DFT results

Mg3BN3 in P6_3/m, #176 | rSCAN | m_e* 0.33 m_e
Na3TeF in Pm-3m, #221 | DFT-LDA (remark: without LO-TO splitting) | highest phonon wavenumber at q = 0 (without LO–TO splitting) 261 cm⁻¹
TiNbN2 in Pmm2, #25 | DFT-LDA (remark: doubtful: it includes the strain energy of another functional's geometry) | formation enthalpy -1.9 eV atom⁻¹
ordered In0.5Ga0.5P0.25As0.75 in R3m, #160 | HSE06 hybrid DFT | calculated band gap E_g 0.6 eV
Ca2ZnNi2 in Immm, #71, (100) plane strained biaxially by +1.6% | HSEsol | softest optical mode frequency at q = 0 (negative if unstable) 99.42 cm⁻¹
LiFeSn2O6 in R3, #146 | r²SCAN0 (remark: not the ground state) | magnetic moment 0.5 μB per atom
SrLaO4 in Cm, #8, (100) plane strained biaxially by +2.25% | r2SCAN meta-GGA | (100) out-of-plane strain -2.327 %
WTiS2Se2 in R3m, #160 | DFT-LDA | formation enthalpy -1.1 eV atom⁻¹
ordered CuIn0.5Al0.5Se1.5S0.5 in P1, #1 | HISS | longitudinal sound velocity v_l (polycrystalline) 4.612 km/s | transverse elastic wave velocity in the polycrystal 2.415 km/s | θ_D from the mean sound velocity 285.9 K
Cd4SnTe5 in Immm, #71, fixed Pb4SnTe5 cell | PET-OMAD-S (machine-learned potential) (remark: without LO-TO splitting) | highest phonon wavenumber at q = 0 (without LO–TO splitting) 91 cm⁻¹
Mn2CuSi in P4/mmm, #123 | GGA-PBEsol | formation enthalpy -0.1 eV atom⁻¹
LaY2NC2 in P-3m1, #164, (0001) plane strained biaxially by +1% | r2SCAN meta-GGA | electronic density of states near the Fermi level (within about 0.2 eV) 1.055 states/eV per atom | energy relative to the unstrained structure 2.628 meV per atom | average in-plane normal stress (+ tensile, − compressive) 2.330 GPa
Sb2Te3 in Fdd2, #43 | r2SCAN meta-GGA (remark: doubtful: the gap is so narrow that the bands may be inverted) | directional harmonic mean hole mass ⟨1/m_h*⟩⁻¹ 0.147 m_e [expt.: Sb2Te3 (R-3m): hole mass = 0.34 m_e (300 K)]
AlBiO4 in Cmcm, #63 | r2SCAN meta-GGA | mean atomic volume 12 A^3/atom
HfZr5Rh4Cu2 in I4mm, +3% biaxial strain in the (110) plane | GGA-PBEsol | softest optical mode frequency at q = 0 (negative if unstable) 30.42 cm⁻¹
Pb3BeN2O in P4/mmm, #123 | TPSS | electronic density of states near the Fermi level (within about 0.2 eV) 0.254 states/eV per atom
Cu2ZnGeTe3S in Cm, #8, +3.6% uniaxial strain parallel to [010] | HSE06 hybrid DFT | calculated band gap E_g 0.5 eV
Mg4ZnCdO6 in C2/m, #12 | r2SCAN meta-GGA | mean nearest-neighbour (NN) distance of cadmium for a coordination number of 6 2.268 angstrom | mean nearest-neighbour (NN) distance of zinc for a coordination number of 6 2.157 angstrom
CePdSb in P6_3/mmc, #194 | PBEsol+SOC | electronic density of states near the Fermi level (within about 0.2 eV) 2.971 states/eV per atom | highest spin magnetic moment among all atomic sites 0.787 Bohr magnetons | magnitude of the largest atomic orbital magnetic moment 0.659 Bohr magnetons [expt.: CePdSb (phase not stated): ordered moment = 0.9 μB (for Ce, low temperature)]
FeO in Cmc2_1, #36, fixed MnO cell | r2SCAN meta-GGA | magnetic moment 0.0 μB per atom
AuHg2InTe4 in I-42m | r2SCAN meta-GGA (remark: without LO-TO splitting) | highest phonon wavenumber at q = 0 (without LO–TO splitting) 160 cm⁻¹
L12 Pt3Ag in Pm-3m, #221, +1% uniaxial strain parallel to [110] | EAM (force field) | energy relative to the unstrained structure 0.850 meV per atom | uniaxial stress (tension positive) 1.763 GPa
AlRhF6 in R-3, #148 | r²SCAN+D3(BJ)-ATM (remark: doubtful) | m_e* 4.94 m_e
Sc3ZrO in Pm-3m, #221 | HSE12 | calculated band gap E_g 0.0 eV